## BaAu2SiS3Se (P1)
r2SCAN+D3(BJ)-ATM results
CBM effective mass: 0.32 m_0